Computed values

triclinic Bi₄Sb₂S₂Te₇ (P1, No. 1), germanium dopant on a bismuth site (Ge_Bi) (site 3 of 4), 1-in-8 replacement | rVV10 | calculated largest energy gap near the Fermi level: 0.292 eV | calculated HOMO-LUMO gap: 0.000 eV
tetragonal RbKCd₂As₂ (P4mm, No. 99), neutral cadmium interstitial (Cdᵢ), 24-atom supercell | mBJ | calculated largest energy gap near the Fermi level: 0.303 eV | calculated HOMO-LUMO gap: 0.303 eV